At the transition-state theory on r2SCAN+rVV10 level, the reaction O-H* + MoF6 → O-MoF5* + HF at a full inhibitor layer of acetic acid (bound by AcOH + OH* → C2H3O2* + H2O; 3.4 per nm²), less one molecule per cell, on amorphous SiO₂ with 4.1 OH/nm² (surface cell area 1.45 nm², p = 10 Pa) (remark: not checked against measurements; one patch of a glass that a learned potential made; the slab has a lower form; with estimated vibrations) shows a log10 of the net turnover frequency in s⁻¹ at 250 °C, neglecting competing reactions of -3.6, a log10 of the net turnover frequency in s⁻¹ at 400 °C, neglecting competing reactions of -2.8 and a log10 of the net turnover frequency in s⁻¹ at 550 °C, neglecting competing reactions of -2.2. According to r2SCAN, an O atom (bonded to 2 In and 2 Ga; 2.89 Å from the defect) at an O vacancy holding two H (charge +2; as one H on metal and a hydroxyl; the missing O was bonded to 3 In and 1 Zn; nearest metals In at 2.0 Å, Zn at 2.1 Å, In at 2.3 Å, In at 2.7 Å and Ga at 3.1 Å) in amorphous multicomponent oxide with In, Ga and Zn cations in a mole ratio of 4:2:3 (remark: such values missed their lab check; a learned potential made the glass) has an electric quadrupole coupling constant C_Q of the O-17 nucleus of 1.47 MHz and an EFG asymmetry parameter η of 0.53. According to r2SCAN ΔSCF, a Zn atom (neighbours O at 1.93, 1.93 and 2.01 Å; H at 1.78 Å; nearest metal Zn at 2.71 Å; 1.78 Å from the defect) at an O vacancy holding one H (charge +1; as H on metal; the missing O was bonded to 4 Zn; nearest metals Zn at 1.8 Å, Zn at 1.9 Å, Zn at 1.9 Å, Zn at 2.7 Å and Ga at 3.8 Å) in amorphous Ga-Zn mixed oxide with a molar Ga-to-Zn ratio of 1:5 (remark: not checked against measurements; a learned potential made the glass; without the cell's charged background, about 0.2 eV higher per unit of positive charge) has a XPS chemical shift ΔE_b of the Zn 2p level relative to its mean in the defect-free film of 0.51 eV. At the rev-vdW-DF2 level, SiHCH₃* -> SiCH₃* + H* on δ-Ni₂Si(100) with Ni termination, in the b < a < c setting (remark: this method missed its lab check) shows an activation energy from the adsorbed reactant of 0.30 eV. According to optB88-vdW//rev-vdW-DF2, the reaction MoHCp2* → MoCp2* + H* on Mo(110) (remark: the same calculation in rev-vdW-DF2 missed its lab check) has an activation energy from the adsorbed reactant of 0.11 eV. At the r2SCAN+rVV10 level, the reaction Si-N + H2O → Si-OH + H-N of one molecule with one Si-N bond in Si₄₄N₆₂H₂₆ model of a-SiN:H with 20% hydrogen content (one representative bond, d(Si–N) = 1.76 Å, forming ∠Si–N–Si = 120° and 122°, attacked Si bound to 4 N, leaving N to 3 Si) (remark: the glass is a bond-switching model; the attacked bond doesn't fully break) shows a zero-point correction to E_TS, with the free gas and the empty glass as reference of 0.04 eV. According to PBE0-D3(BJ), the gas-phase reaction Al(CH3CH(CH2)CH3)2(acac) → Al(CH3C(O)CHC(CH2)O)(CH3CH(CH2)CH3) + CH3CH(CH3)CH3 (acac: acetylacetonate) (remark: not checked against measurements) has a heat of reaction, ΔH, at 298 K of 98.9 kJ/mol and a reaction entropy at 298 K and 1 bar of 169 J/(mol K). According to B3LYP-D4/C-PCM with no outer waters, [Ta(C₃H₂O₄)(C₃H₃O₄)(OH)₂(H₂O)] (solvent: water) (distorted octahedral, singlet, ligand bound by 3 carboxyl O, protonated at carboxyl O; ligand, in any protonation state: malonate) has a maximum harmonic vibrational wavenumber of 3830 cm^-1. According to transition-state theory on optB88-vdW//r2SCAN+rVV10, bis(ethylbenzene)molybdenum adsorbed on hydroxylated m-ZrO₂(1̄11), bridging OH coverage 4.5 nm⁻² (slab cell with a surface area of 1.33 nm²) (remark: not checked against measurements) has an Arrhenius activation energy of molecular desorption at 250 °C of 1.14 eV, a log10 of the rate coefficient for molecular desorption in s⁻¹ at 150 °C of 4.9, a log10 of the rate coefficient for molecular desorption in s⁻¹ at 250 °C of 7.6, a log10 of the rate coefficient for molecular desorption in s⁻¹ at 350 °C of 9.3 and a log10 of the rate coefficient for molecular desorption in s⁻¹ at 450 °C of 10.6. At the HSE06 on r2SCAN geometries level, a Ga atom (bonded to 4 O at 1.81 to 1.87 Å) in InGaZnO₄ (amorphous, low density, 4.75 g/cm³) (undefected host, quenched structure no. 2) (remark: such values missed their lab check; a learned potential made the glass) shows a NQCC C_Q for Ga-71 of 15.9 MHz. According to DD-PBE0 on HSE06 geometries, Ti on Hf's site next to a vacancy of O in monoclinic HfO2 (space group P21/c) (charge +1, spin 1/2, on the O site with 3 Hf at a mean 2.08 Å, about C1 symmetry, nucleus: Hf with 7 O at 2.04 to 2.24 Å, 3.43 Å from the atom with the most spin) has an atomic spin population (Voronoi partitioning) of 0.001 electrons. At the DD-r2SCAN + one-dimensional multiphonon theory with HSE06 coupling level, interstitial H next to interstitial O in β-Si3N4 (space group P63/m) (net spin 1 μB at charge -2 and 0 μB at charge -3, in a metastable form at charge -2) (remark: one charge is never the lowest (negative U); the pair isn't bound at some charges; the repulsion is overstated; such values missed their lab check badly, and real capture can be far faster) shows a σ_n (direct multiphonon, 300 K, q = -2) of 4.1e-24 cm². According to harmonic transition-state theory on r2SCAN+rVV10//rev-vdW-DF2, SiClI_ads → SiI_ads + Cl_ads on silicon-terminated NbSi₂(101̄2) (remark: the same calculation in rev-vdW-DF2 missed its lab check on barriers; a pose with a barely broken bond is lower) has a log₁₀(k_−1/s⁻¹), reverse step, per site with θ = 1 for each reacting adsorbate, T = 300 °C of 1.4. At the LAK on r2SCAN geometries level, an O atom (bonded to 2 In and 1 Ga; 2.94 Å from the defect) at an O vacancy (charge +2; the missing O was bonded to 2 In and 1 Zn; nearest metals In at 2.1 Å, Zn at 2.2 Å, In at 2.6 Å, In at 3.3 Å and In at 3.4 Å) in amorphous In-Ga-Zn oxide (In:Ga:Zn = 10:1:1) (remark: such values missed their lab check; a learned potential made the glass) shows an electric quadrupole coupling constant C_Q of the O-17 nucleus of 4.23 MHz. According to r2SCAN+rVV10, single V atom on freestanding pristine monolayer 1H-WSe₂ (at the site where it adsorbs) (remark: this method missed its lab check) has a normal distance to the central plane of the 2D layer of 3.02 Å. At the harmonic transition-state theory on optB88-vdW//rev-vdW-DF2 level, the elementary step C₂H₂* → 2CH* on silicon-terminated PtSi(011) (indexed with b < a < c) (remark: the same calculation in rev-vdW-DF2 missed its lab check on barriers; the surface itself rearranges) shows a log10 k_f(200 °C) in s⁻¹ of -16.2, a log10 k_f(300 °C) in s⁻¹ of -11.1, a log10 k_f(400 °C) in s⁻¹ of -7.6, a log₁₀(k_−1/s⁻¹), reverse step, per site with θ = 1 for each reacting adsorbate, T = 300 °C of 4.9 and a base-10 logarithm of the reactive sticking coefficient at 300 °C of -8.8.